Computed values

| Formula | Symmetry | Case | Functional | Remark | Dissolution energy of Cr, referenced to bulk Cr [eV] |
|---|---|---|---|---|---|
| Ti | P6_3/mmc | Cr interstitial defect | r2SCAN meta-GGA | not checked against measurements | 2.35 |